Calculated properties

According to DFT (r2SCAN), Mn on the Nb site in NbFe4Rh (F-43m) (1/4 substitution) has an average DOS within approximately ±0.4 eV of the Fermi level of 0.768 states/eV per atom, a spin polarization around the Fermi energy of -48.40 %, a net spin magnetization integrated over the cell of 45.4 Bohr magnetons and a max. atomic spin moment ms of 3.978 Bohr magnetons.

At the DFT (r2SCAN) level, Sc3Pd2 (R-3) shows an average DOS within approximately ±0.4 eV of the Fermi level of 1.016 states/eV per atom.

According to vdW-DF-cx, Hf on the Zr site in Sc3Zr (P-6m2) (1/9 substitution) has an average DOS within approximately ±0.4 eV of the Fermi level of 1.621 states/eV per atom.

According to DFT (r2SCAN), a neutral Zn vacancy defect (site 2 of 2) in Zn3GeSb4 (I-42m) (32 atoms/cell) has an average DOS within approximately ±0.4 eV of the Fermi level of 0.407 states/eV per atom.